Calculated properties

We ran PET-OMat-S (machine-learned potential) on the silver mercury gallium sulfide AgHg2GaS4 in I-42m, #121 (+2% (001) biaxial strain) and found that its lowest optical phonon at the zone centre (negative if imaginary) is 27.95 cm⁻¹.